## ordered InAs0.5Sb0.5 [P4/nmm, #129]
HSE06 hybrid DFT results
remark: doubtful
density of states within about 0.2 eV of the Fermi level: 0.297 states/eV per atom

## C3MoNTi3 [R3m, #160]
r2SCAN+SOC results
density of states within about 0.2 eV of the Fermi level: 0.364 states/eV per atom